Computed values

[HSE06+D3(BJ)] Y3C2 (space group R-3m, No. 166): min. optical phonon freq. at Γ (imag. as negative) = 87.34 1/cm
[GGA-PBEsol] D022 Ni3Mo (space group I4/mmm, No. 139): min. optical phonon freq. at Γ (imag. as negative) = 197.7 1/cm
[GGA-PBEsol] ScSbNi2O6 (space group R3, No. 146) (remark: not the ground state): min. optical phonon freq. at Γ (imag. as negative) = 165.2 1/cm
[GGA-PBEsol] β-Ga2O3 (space group C2/m, No. 12), (010) biaxial strain, ε = +1.5%: min. optical phonon freq. at Γ (imag. as negative) = 105.3 1/cm, direction-averaged optical dielectric constant = 4.234, direction-averaged n(0) = 2.058; vs experimental value: unstrained Ga2O3 (C2/m): electronic permittivity = 3.61, refractive index = 1.92 (at 589 nm)
[HSE] Cu4CaBaSi4 (space group Cmmm, No. 65): min. optical phonon freq. at Γ (imag. as negative) = 66.31 1/cm
[PET-OMat-S (machine-learned potential)] BiMgCsBr6 (space group P312, No. 149): min. optical phonon freq. at Γ (imag. as negative) = 28.99 1/cm
[rVV10] AlPbTe3 (space group P-31m): min. optical phonon freq. at Γ (imag. as negative) = -31.43 1/cm
[PET-OMat-S (machine-learned potential)] RbMoF6 (space group R-3): min. optical phonon freq. at Γ (imag. as negative) = 61.70 1/cm
[r2SCAN+rVV10] hexagonal GeSb4Te7 (space group P-3m1), +2.4% uniaxial strain along [1-100]: min. optical phonon freq. at Γ (imag. as negative) = -35.26 1/cm
[GGA-PBEsol] LiMgH3 (space group R3c), +2.25% shear strain between [11-20] and [1-100]: min. optical phonon freq. at Γ (imag. as negative) = 198.8 1/cm, direction-averaged optical dielectric constant = 4.185, direction-averaged n(0) = 2.046
[r²SCAN] ZnTa2O6 (space group Imm2): min. optical phonon freq. at Γ (imag. as negative) = 82.33 1/cm, direction-averaged optical dielectric constant = 5.100, direction-averaged n(0) = 2.258
[SevenNet-0 (machine-learned potential)] Ca4LiP3N6 (space group Im-3m, No. 229): min. optical phonon freq. at Γ (imag. as negative) = -347.6 1/cm